## diffusion of aluminum atoms along the Σ9 coincidence-site-lattice symmetric tilt boundary (221)[1$\bar{1}$0] in fcc rhodium
RPBE results
remark: the same calculation in r2SCAN missed its lab check
segregation energy from its most stable site in bulk Rh (negative if bound): -0.07 eV